## Mn3Ga2Al2(31-1) in C2/m
r²SCAN results
vacuum work function: 4.4 eV

## La3Ge2Si2(001) in C2/m
r²SCAN results
vacuum work function: 2.3 eV

## B11 TiAu(001)
r²SCAN results
vacuum work function: 4.8 eV

## Th3Pd2Ge4(112) in C2/m
r²SCAN results
vacuum work function: 3.6 eV